Task: estimate the r²SCAN+D3(BJ) result for GaAl2Ag3O6 (space group C2/m).
Answer: highest zone-centre vibration of the computed cell 707.7 cm⁻¹ and energy of mixing from AgAlO2 and AgGaO2 in the R-3m structure 4.454 meV/atom

Task: estimate the HSE result for kesterite-type CuLi2PS4.
Answer: highest zone-centre vibration of the computed cell 536.3 cm⁻¹

Task: estimate the r²SCAN result for AuCsBr2 (space group C2/m).
Answer: highest zone-centre vibration of the computed cell 246.1 cm⁻¹

Q: What does r²SCAN+D3(BJ) give for SbSF (space group Pnma)?
A: The highest zone-centre vibration of the computed cell is 358.5 cm⁻¹.